{"formula": "Lu2InGa", "sg": "P4/mmm", "xc": "r²SCAN", "formation enthalpy [eV/atom]": -0.55}
{"formula": "AlB4N5", "sg": "I-4m2, tetragonal", "xc": "HSE", "calculated E_gap [eV]": 4.63}